Relaxed structures from a DFT study of Zn on Al's site at the P core of the 30° Shockley partial in AlP (F-43m)

They can include metastable forms and reference structures, such as a clean host or a free molecule. Learned potentials proposed many of the starting structures, and made any amorphous part.

The defect in the dipole's cell (Al287P288Zn, charge -3), relaxed in r2SCAN:
576
Lattice="20.7067 -18.9869 0.9243 19.6401 18.9869 -0.847 0 0 15.4947" pbc="T T T"
P 12.063 9.069 -0.368
Al 27.749 9.883 -0.3
P 16.6 5.916 -0.206
P 23.327 5.916 -0.172
Al 18.839 6.701 -0.172
Al 25.555 6.707 -0.224
P 18.817 9.072 -0.182
P 25.525 9.072 -0.225
Al 14.314 9.854 -0.25
Al 21.056 9.863 -0.175
P 14.342 12.233 -0.224
Al 23.296 13.029 -0.164
Al 23.394 3.548 -0.119
P 21.059 12.23 -0.138
Al 16.592 13.022 -0.147
P 16.648 15.394 -0.059
P 23.315 15.389 -0.086
Al 18.899 16.203 -0.033
Al 12.544 -2.811 0.247
Al 25.947 -2.762 0.213
P 28.295 -6.707 0.367
Al 10.37 -6.075 0.447
P 30.56 -3.475 0.359
Al 30.541 -5.872 0.455
P 10.396 -3.764 0.457
P 8.106 -6.757 0.582
Al 5.9 -2.764 0.699
Al 32.831 -2.725 0.794
P 5.936 -0.422 0.87
Al 3.799 0.402 0.943
P 39.756 -0.409 1.038
Al 37.557 0.395 1.095
P 33 -0.369 1.182
P 4.09 2.773 1.177
Al 6.395 3.505 1.283
P 6.418 5.906 1.331
Al 33.312 3.613 1.423
P 33.352 5.974 1.467
Al 8.68 6.664 1.495
Al 10.939 9.888 1.547
P 9.242 -0.59 1.603
P 11.029 2.696 1.599
P 31.083 2.92 1.573
P 13.216 5.909 1.64
Al 28.886 6.762 1.6
P 28.873 9.114 1.619
Al 13.256 3.525 1.709
P 26.675 5.925 1.707
Al 15.458 6.696 1.719
P 15.45 9.073 1.698
Al 24.412 9.871 1.72
P 29.003 -0.421 1.846
P 17.806 2.761 1.813
P 24.513 2.757 1.824
Al 20.035 3.547 1.828
Al 26.733 3.554 1.76
P 19.972 5.918 1.772
Al 22.205 6.707 1.764
P 22.178 9.075 1.757
Al 17.694 9.861 1.753
P 17.709 12.234 1.79
P 24.41 12.234 1.755
Al 19.952 13.03 1.809
Al 11.353 0.336 1.91
Al 24.649 0.388 1.935
P 19.995 15.399 1.893
Al 22.239 16.213 1.874
P 15.758 -0.404 1.976
P 22.428 -0.406 1.969
Al 17.959 0.393 1.956
P 18.076 -16.216 2.133
Al 20.315 -15.418 2.1
P 20.332 -3.56 2.103
Al 15.856 -2.772 2.112
Al 22.563 -2.774 2.104
P 20.387 -13.042 2.171
Al 22.633 -12.257 2.183
Al 15.939 -12.237 2.23
P 22.654 -9.879 2.203
Al 18.175 -9.085 2.207
Al 24.902 -9.1 2.248
P 18.155 -6.716 2.19
P 24.892 -6.723 2.214
Al 20.387 -5.93 2.17
P 13.654 -3.584 2.194
P 27.095 -3.56 2.188
Al 29.335 -2.735 2.226
Al 31.06 0.645 2.171
P 15.943 -9.87 2.255
Al 13.684 -5.946 2.252
Al 27.138 -5.932 2.281
Al 9.247 -2.86 2.319
P 29.408 -9.92 2.375
Al 11.482 -9.133 2.368
P 11.481 -6.793 2.384
P 31.667 -6.702 2.422
Al 6.999 -5.938 2.533
Al 33.927 -5.943 2.628
P 7.006 -3.589 2.597
P 33.979 -3.568 2.716
Zn 7.238 0.366 2.733
Al 36.25 -2.785 2.812
P 2.691 -0.402 2.868
Al 0.506 0.402 2.923
P 36.451 -0.417 3.017
Al 34.236 0.36 3.112
P 7.559 2.708 3.188
P 34.385 2.752 3.325
Al 32.239 6.76 3.423
Al 9.81 3.444 3.477
Al 30.032 3.685 3.545
P 9.828 5.859 3.453
P 29.994 6.034 3.534
P 12.07 9.082 3.506
Al 12.062 6.688 3.555
Al 25.556 6.719 3.647
P 25.529 9.083 3.647
Al 14.319 9.867 3.625
Al 27.755 9.898 3.568
P 14.424 2.757 3.681
P 27.855 2.761 3.688
Al 16.657 3.544 3.733
P 16.603 5.918 3.669
P 23.328 5.92 3.7
Al 18.841 6.703 3.703
P 18.823 9.075 3.691
Al 21.062 9.869 3.698
P 14.341 12.246 3.652
P 21.071 12.238 3.734
Al 16.593 13.029 3.73
Al 23.309 13.045 3.705
Al 27.967 0.373 3.819
P 21.164 2.757 3.777
Al 23.388 3.55 3.753
P 16.646 15.402 3.825
P 23.353 15.407 3.778
Al 18.901 16.206 3.846
P 12.401 -0.417 3.926
P 19.075 -0.401 3.91
P 25.745 -0.406 3.9
Al 14.595 0.386 3.88
Al 21.292 0.388 3.891
P 21.42 -16.209 4.026
Al 23.685 -15.426 4.04
Al 19.194 -2.769 4.028
Al 16.968 -15.426 4.085
P 23.751 -13.043 4.117
Al 19.274 -12.255 4.116
P 19.291 -9.88 4.14
Al 21.531 -9.093 4.137
P 21.516 -6.72 4.114
Al 17.025 -5.925 4.126
Al 23.756 -5.936 4.138
P 16.973 -3.557 4.062
P 23.703 -3.565 4.061
Al 12.503 -2.781 4.111
Al 25.941 -2.767 4.095
P 17.039 -13.048 4.152
Al 26.013 -12.277 4.184
P 26.036 -9.887 4.194
Al 14.823 -9.08 4.201
P 14.801 -6.716 4.192
P 28.299 -6.705 4.24
P 30.571 -3.465 4.229
P 12.597 -9.872 4.303
Al 28.288 -9.1 4.291
Al 10.345 -5.963 4.303
Al 30.544 -5.868 4.327
P 10.32 -3.622 4.283
P 8.109 -6.738 4.447
Al 5.947 -2.718 4.573
Al 32.864 -2.755 4.658
P 6.042 -0.375 4.683
Al 3.874 0.392 4.792
Al 31.122 0.645 4.764
P 39.744 -0.405 4.932
Al 37.533 0.392 4.99
P 4.106 2.773 5.037
P 33.183 -0.433 5.079
Al 6.41 3.507 5.089
P 6.427 5.906 5.201
Al 33.334 3.62 5.285
P 33.361 5.98 5.336
Al 8.687 6.668 5.359
Al 10.941 9.891 5.42
P 11.024 2.713 5.475
P 31.126 2.901 5.458
P 13.217 5.913 5.515
Al 28.882 6.784 5.484
P 28.869 9.138 5.497
Al 13.248 3.529 5.588
Al 26.725 3.563 5.61
P 19.972 5.916 5.647
P 26.673 5.936 5.577
Al 15.459 6.699 5.593
Al 22.205 6.707 5.638
P 15.453 9.076 5.571
P 22.178 9.075 5.631
Al 17.698 9.864 5.626
Al 24.412 9.872 5.594
P 24.408 12.234 5.628
P 9.145 -0.549 5.677
P 17.801 2.76 5.69
P 24.507 2.761 5.693
Al 20.032 3.545 5.705
P 17.719 12.236 5.661
Al 19.963 13.035 5.679
Al 22.267 16.218 5.735
P 22.408 -0.408 5.842
P 29.181 -0.357 5.752
Al 11.222 0.349 5.849
Al 17.927 0.391 5.828
Al 24.62 0.391 5.814
P 20.018 15.405 5.762
P 15.709 -0.395 5.853
P 18.072 -16.218 6.007
Al 20.314 -15.421 5.972
P 20.388 -13.044 6.045
Al 20.385 -5.93 6.044
P 20.327 -3.561 5.975
Al 15.827 -2.762 5.986
Al 22.557 -2.775 5.978
Al 22.636 -12.257 6.054
Al 15.945 -12.232 6.101
P 15.946 -9.866 6.127
P 22.658 -9.878 6.076
Al 18.176 -9.083 6.08
Al 24.907 -9.095 6.118
P 18.153 -6.714 6.062
P 24.902 -6.715 6.087
Al 13.664 -5.919 6.127
P 13.614 -3.556 6.068
P 27.121 -3.54 6.059
Al 29.366 -2.7 6.1
P 29.411 -9.917 6.248
Al 11.464 -9.07 6.243
Al 27.15 -5.919 6.153
Al 9.213 -2.765 6.236
P 11.441 -6.711 6.257
P 31.667 -6.7 6.296
Al 6.996 -5.944 6.402
Al 33.926 -5.94 6.511
P 7.005 -3.602 6.469
P 33.97 -3.566 6.612
Al 7.252 0.355 6.622
Al 36.24 -2.778 6.695
P 2.752 -0.395 6.732
Al 0.551 0.4 6.791
P 36.416 -0.408 6.924
Al 34.201 0.412 7.042
P 7.524 2.724 7.058
P 34.391 2.784 7.207
Al 9.81 3.445 7.346
P 9.816 5.856 7.329
Al 32.235 6.76 7.285
Al 30.007 3.64 7.393
P 29.999 6.001 7.395
Al 12.057 6.681 7.429
P 12.068 9.077 7.38
Al 27.753 9.911 7.447
P 27.824 2.782 7.55
P 16.6 5.918 7.545
Al 25.557 6.718 7.523
P 25.53 9.085 7.522
Al 14.319 9.859 7.498
P 14.347 12.238 7.524
Al 27.984 0.417 7.635
P 14.417 2.756 7.559
Al 16.65 3.543 7.61
Al 23.392 3.551 7.629
P 23.328 5.921 7.575
Al 18.839 6.704 7.578
P 18.823 9.076 7.566
Al 21.062 9.871 7.572
P 21.074 12.242 7.609
Al 16.598 13.026 7.6
Al 23.314 13.045 7.581
P 25.767 -0.398 7.744
P 21.166 2.757 7.652
P 16.66 15.398 7.69
P 23.356 15.413 7.658
Al 18.914 16.204 7.712
P 12.351 -0.401 7.844
P 19.066 -0.402 7.775
Al 14.558 0.387 7.781
Al 21.285 0.388 7.765
P 21.432 -16.209 7.895
Al 23.695 -15.426 7.896
P 16.963 -3.558 7.926
P 23.709 -3.561 7.93
Al 19.186 -2.77 7.897
Al 16.979 -15.419 7.963
P 17.044 -13.043 8.024
P 23.754 -13.045 7.988
Al 19.279 -12.253 7.989
Al 26.013 -12.271 8.046
P 19.296 -9.879 8.011
Al 21.534 -9.092 8.009
P 21.519 -6.719 7.985
Al 17.02 -5.925 7.994
Al 23.76 -5.933 8.009
Al 12.476 -2.76 8.006
Al 25.949 -2.761 7.96
P 26.035 -9.884 8.065
Al 14.818 -9.078 8.069
P 14.794 -6.714 8.055
P 28.296 -6.707 8.114
P 30.56 -3.475 8.106
P 12.589 -9.864 8.157
Al 28.288 -9.101 8.163
Al 10.32 -5.897 8.209
Al 30.542 -5.873 8.203
P 10.269 -3.539 8.223
P 8.103 -6.724 8.327
Al 5.962 -2.763 8.442
Al 32.831 -2.726 8.541
P 6.121 -0.395 8.588
Al 3.914 0.396 8.67
P 39.78 -0.408 8.791
Al 37.573 0.394 8.847
P 32.995 -0.369 8.929
P 4.099 2.774 8.912
Al 6.38 3.536 8.973
P 6.421 5.924 9.07
Al 33.312 3.614 9.165
P 33.353 5.975 9.201
Al 8.685 6.671 9.237
P 31.084 2.921 9.317
Al 28.887 6.772 9.345
Al 10.941 9.889 9.296
P 10.996 2.695 9.352
P 13.208 5.9 9.392
P 15.449 9.071 9.446
P 28.872 9.127 9.363
Al 13.235 3.513 9.464
Al 26.734 3.559 9.505
P 19.97 5.917 9.52
P 26.677 5.931 9.452
Al 15.452 6.692 9.468
Al 22.204 6.708 9.512
P 22.179 9.077 9.505
Al 17.694 9.862 9.5
Al 24.413 9.874 9.468
P 17.715 12.236 9.537
P 24.41 12.238 9.507
P 29.001 -0.421 9.592
P 17.8 2.759 9.563
P 24.515 2.759 9.57
Al 20.03 3.546 9.577
Al 19.96 13.034 9.554
P 20.013 15.405 9.639
Al 22.263 16.216 9.616
P 15.723 -0.402 9.72
P 22.429 -0.407 9.705
Al 17.934 0.39 9.697
Al 24.649 0.39 9.677
Al 20.325 -15.421 9.843
P 20.331 -3.561 9.841
Al 22.563 -2.774 9.847
Al 11.192 0.339 9.796
P 18.085 -16.217 9.88
P 20.391 -13.045 9.917
Al 22.637 -12.259 9.926
P 22.657 -9.882 9.95
Al 18.176 -9.085 9.949
P 18.155 -6.716 9.927
Al 20.387 -5.93 9.913
P 13.618 -3.566 9.935
P 27.096 -3.561 9.935
Al 15.83 -2.768 9.857
Al 31.057 0.646 9.916
Al 15.94 -12.236 9.971
P 15.945 -9.87 9.992
Al 24.904 -9.1 9.992
P 24.894 -6.724 9.961
Al 13.668 -5.927 9.998
Al 27.139 -5.933 10.028
Al 29.336 -2.735 9.973
P 29.41 -9.916 10.124
Al 11.466 -9.08 10.105
P 11.445 -6.721 10.118
P 31.668 -6.701 10.17
Al 7.001 -5.942 10.288
Al 9.227 -2.749 10.256
Al 33.929 -5.942 10.375
P 7.013 -3.592 10.364
P 33.98 -3.568 10.462
Al 36.252 -2.785 10.556
P 2.769 -0.395 10.601
Al 7.224 0.385 10.572
Al 0.555 0.397 10.663
P 9.307 -0.506 10.822
P 36.449 -0.417 10.758
Al 34.234 0.361 10.854
P 7.489 2.754 10.929
P 34.387 2.752 11.067
Al 9.789 3.432 11.226
P 9.809 5.847 11.207
Al 32.239 6.755 11.153
Al 30.032 3.684 11.289
P 29.993 6.032 11.276
Al 12.051 6.673 11.305
P 12.064 9.07 11.255
Al 27.755 9.889 11.318
P 14.416 2.74 11.432
P 27.855 2.76 11.432
P 16.597 5.912 11.418
P 23.328 5.919 11.446
Al 25.557 6.716 11.393
P 18.819 9.072 11.439
P 25.528 9.081 11.395
Al 14.313 9.859 11.372
Al 21.059 9.867 11.446
P 14.339 12.24 11.399
P 21.167 2.756 11.521
Al 16.648 3.539 11.483
Al 23.389 3.549 11.499
Al 18.837 6.7 11.451
P 21.068 12.236 11.483
Al 16.591 13.026 11.475
Al 23.307 13.038 11.458
P 23.342 15.406 11.539
P 19.088 -0.403 11.636
P 25.743 -0.407 11.643
Al 21.301 0.387 11.627
Al 27.965 0.372 11.563
P 16.645 15.4 11.568
Al 18.899 16.205 11.586
P 12.429 -0.427 11.742
Al 14.617 0.371 11.668
P 21.431 -16.212 11.773
Al 16.971 -15.426 11.829
Al 23.69 -15.427 11.781
P 16.978 -3.564 11.79
P 23.702 -3.565 11.805
Al 19.197 -2.771 11.765
Al 25.94 -2.768 11.84
P 17.039 -13.048 11.894
P 23.753 -13.046 11.863
Al 19.275 -12.256 11.86
Al 26.01 -12.27 11.927
P 19.292 -9.88 11.884
P 26.035 -9.884 11.941
Al 14.825 -9.087 11.937
Al 21.531 -9.094 11.882
P 14.805 -6.725 11.919
P 21.515 -6.721 11.858
Al 17.028 -5.93 11.863
Al 23.756 -5.937 11.884
Al 12.513 -2.786 11.892
P 12.599 -9.878 12.015
Al 28.288 -9.099 12.039
P 28.298 -6.705 11.988
P 30.571 -3.465 11.976
Al 10.349 -5.978 12.1
Al 30.544 -5.868 12.075
P 10.327 -3.637 12.143
P 8.109 -6.747 12.202
Al 5.942 -2.768 12.327
Al 32.863 -2.754 12.404
P 6.064 -0.397 12.489
Al 31.119 0.646 12.509
Al 3.87 0.398 12.575
P 39.746 -0.404 12.653
Al 37.533 0.394 12.724
P 33.18 -0.431 12.823
P 4.089 2.774 12.798
Al 6.369 3.536 12.869
Al 33.334 3.619 13.027
P 6.417 5.922 12.953
P 33.36 5.977 13.072
Al 8.682 6.668 13.113
P 10.972 2.65 13.225
P 31.125 2.901 13.203
Al 28.881 6.769 13.231
P 28.871 9.119 13.244
Al 10.939 9.888 13.168
Al 13.223 3.484 13.335
P 13.197 5.878 13.264
P 26.671 5.928 13.323
Al 15.443 6.68 13.34
P 15.443 9.061 13.318
Al 24.408 9.862 13.343
P 17.811 2.76 13.434
P 24.506 2.758 13.44
Al 20.038 3.547 13.45
Al 26.725 3.557 13.357
P 19.972 5.916 13.393
Al 22.205 6.704 13.384
P 22.174 9.071 13.379
Al 17.688 9.854 13.373
P 17.708 12.227 13.408
P 24.4 12.222 13.381
Al 19.951 13.027 13.428
P 29.178 -0.358 13.499
P 19.996 15.397 13.509
Al 22.238 16.212 13.492
P 15.796 -0.413 13.586
P 22.41 -0.41 13.585
Al 11.161 0.285 13.645
Al 17.986 0.393 13.568
Al 24.621 0.388 13.56
Al 20.316 -15.42 13.718
P 20.329 -3.562 13.717
Al 15.864 -2.779 13.73
Al 22.559 -2.776 13.723
P 18.072 -16.217 13.753
P 20.386 -13.043 13.79
Al 22.634 -12.257 13.801
Al 15.945 -12.235 13.844
P 22.656 -9.878 13.823
Al 18.176 -9.085 13.824
P 18.154 -6.717 13.803
P 24.9 -6.715 13.835
Al 20.385 -5.931 13.788
P 13.662 -3.596 13.805
P 27.119 -3.54 13.806
Al 29.364 -2.7 13.846
P 15.945 -9.869 13.868
Al 24.905 -9.095 13.868
Al 13.691 -5.955 13.87
Al 27.148 -5.919 13.901
P 29.408 -9.919 13.998
Al 11.483 -9.14 13.976
P 11.487 -6.802 13.985
P 31.665 -6.702 14.044
Al 9.221 -2.906 14.135
Al 6.992 -5.976 14.158
P 6.983 -3.63 14.239
Al 33.924 -5.942 14.257
P 33.968 -3.567 14.358
Al 36.237 -2.778 14.439
P 2.702 -0.4 14.47
Al 0.513 0.403 14.525
Al 7.088 0.371 14.509
P 36.413 -0.406 14.66
P 9.203 -0.612 14.811
Al 34.199 0.414 14.785
P 7.492 2.728 14.812
P 34.388 2.787 14.953
Al 32.241 6.735 15.033
Al 9.797 3.428 15.107
Al 30.007 3.634 15.141
P 9.808 5.842 15.079
P 29.999 5.992 15.144
Al 12.05 6.671 15.176
P 14.43 2.747 15.299
P 27.822 2.778 15.298
Al 27.983 0.414 15.383
P 21.17 2.756 15.398
Al 16.659 3.544 15.35
P 12.511 -0.448 15.515
P 19.091 -0.403 15.53
P 25.764 -0.399 15.494
Al 14.67 0.382 15.495
Al 21.302 0.388 15.516
P 21.421 -16.209 15.646
Al 19.203 -2.771 15.646
Al 16.976 -15.417 15.709
Al 23.684 -15.423 15.667
P 23.748 -13.042 15.738
Al 19.275 -12.252 15.736
P 21.516 -6.717 15.733
Al 17.032 -5.933 15.744
P 16.985 -3.566 15.677
P 23.706 -3.561 15.678
P 17.04 -13.041 15.772
Al 26.008 -12.273 15.811
P 19.292 -9.877 15.759
P 26.032 -9.885 15.816
Al 14.825 -9.095 15.818
Al 21.531 -9.091 15.757
P 14.81 -6.732 15.806
Al 23.758 -5.933 15.757
P 12.601 -9.898 15.906
Al 28.285 -9.101 15.913
